First-principles data

* Sn4Se3S (space group Pm): r2SCAN and r2SCAN+rVV10 (remark: signs depend on the cell's orientation) electro-optic coefficient r33 3.93 pm/V, electro-optic coefficient r11 -1.29 pm/V, electro-optic coefficient r62 -0.90 pm/V, electro-optic coefficient r13 0.83 pm/V, electro-optic coefficient r21 -0.78 pm/V, electro-optic coefficient r31 0.66 pm/V
* SrCaNF (space group R3m): r2SCAN meta-GGA (remark: signs depend on the cell's orientation) electro-optic coefficient r13 6.20 pm/V, electro-optic coefficient r51 2.84 pm/V, electro-optic coefficient r22 2.63 pm/V, electro-optic coefficient r33 -0.17 pm/V
* Hf3N2O3 (space group Cm): r2SCAN meta-GGA (remark: signs depend on the cell's orientation) electro-optic coefficient r62 -2.11 pm/V, electro-optic coefficient r53 1.88 pm/V, electro-optic coefficient r21 -1.54 pm/V, electro-optic coefficient r11 -1.08 pm/V, electro-optic coefficient r31 1.05 pm/V, electro-optic coefficient r23 -0.77 pm/V
* Cu4Se4Ti (space group I-42m): r2SCAN meta-GGA (remark: signs depend on the cell's orientation) electro-optic coefficient r63 4.15 pm/V, electro-optic coefficient r41 3.71 pm/V